Calculated properties

Crystal  Case  Theory  Remark  E_mix (reference: BN and AlN sheets of the same type) [meV/atom]
AlB3N4  2D sheet  r²SCAN+D4  doubtful: it includes the strain energy of another functional's geometry  272.6
AlBN2  2D sheet  MACE-MPA-0 (machine-learned potential)  doubtful: the cell and its end members may not have kept one structure  214.3
AlB2N3  sheet  PW91  doubtful: it includes the strain energy of another functional's geometry  123.4